| Formula | System | Method | Remark | Result |
|---|---|---|---|---|
| gaseous Ru(EtCp)Me | name: (ethylcyclopentadienyl)(methyl)ruthenium | r2SCAN-D4//ωB97X-D3(BJ) | not checked against measurements | vertical ionization potential 6.91 eV; adiabatic ionisation energy 6.57 eV; vertical electron affinity 0.26 eV |
| gaseous Hf(NMe2)4 | name: tetrakis(dimethylamido)hafnium (TDMAH) | r2SCAN-D4//ωB97X-D3(BJ) | not checked against measurements | vertical ionization potential 6.70 eV; adiabatic ionisation energy 6.57 eV |
| gaseous Pt(CO)2(NH3) | name: amminedicarbonylplatinum | ωB97M-V//ωB97X-D3(BJ) | not checked against measurements | vertical ionization potential 8.22 eV; adiabatic ionisation energy 7.29 eV; adiabatic electron affinity EA_ad (anion fragments into a weakly bound complex) 0.61 eV; vertical electron detachment energy of the weakly bound anionic fragment complex 1.17 eV |
| gaseous TeCl2 | name: tellurium dichloride | B2GP-PLYP-D3(BJ)//ωB97X-D3(BJ) | not checked against measurements | vertical ionization potential 8.79 eV; adiabatic ionisation energy 8.76 eV; vertical electron affinity 0.83 eV; VDE (anion) 3.65 eV |
| gaseous WFCl | name: chlorofluorotungsten | r2SCAN-D4//ωB97X-D3(BJ) | not checked against measurements; includes a large, rough spin-orbit shift; a ground state's spin is unsure | vertical ionization potential 7.92 eV |
| gaseous SiH3(CH2SiMe3) | name: (trimethylsilylmethyl)silane | B2GP-PLYP-D3(BJ)//ωB97X-D3(BJ) | not checked against measurements | vertical ionization potential 10.14 eV; adiabatic ionisation energy 9.19 eV |
| gaseous GaMe2(OSiMe3) | name: dimethyl(trimethylsiloxo)gallium | ωB97M-V//ωB97X-D3(BJ) | not checked against measurements | vertical ionization potential 9.53 eV; adiabatic ionisation energy 8.69 eV; adiabatic electron affinity (AEA) 0.15 eV; VDE (anion) 1.19 eV |
| gaseous MoHF2 | name: difluorohydridomolybdenum | B2GP-PLYP-D3(BJ)//ωB97X-D3(BJ) | not checked against measurements | vertical ionization potential 9.34 eV; adiabatic ionisation energy 8.98 eV; vertical electron affinity 0.83 eV; adiabatic electron affinity (AEA) 1.33 eV; VDE (anion) 2.07 eV |
| gaseous MgCpBr | name: bromo(cyclopentadienyl)magnesium | ωB97M-V//ωB97X-D3(BJ) | not checked against measurements | vertical ionization potential 9.21 eV; adiabatic ionisation energy 8.78 eV; adiabatic electron affinity (AEA) 0.28 eV; VDE (anion) 1.11 eV |
| gaseous W(tBu)F5 | name: (tert-butyl)pentafluorotungsten | PBE0-D3(BJ)//ωB97X-D3(BJ) | not checked against measurements | vertical ionization potential 10.14 eV; adiabatic IP (cation fragments into a weakly bound complex) 8.08 eV; vertical electron affinity 2.14 eV; adiabatic electron affinity (AEA) 2.65 eV; VDE (anion) 3.24 eV |
| gaseous GeH4 | name: germane | B2GP-PLYP-D3(BJ)//ωB97X-D3(BJ) | - | vertical ionization potential 12.30 eV |
| gaseous Me-amd | name: the neutral radical of the N,N'-dimethylacetamidinato ligand | PBE0-D3(BJ)//ωB97X-D3(BJ) | not checked against measurements | vertical ionization potential 9.03 eV; IP_ad (cation rearranges during geometry optimization) 8.20 eV; vertical electron affinity 1.38 eV; VDE (anion) 1.70 eV |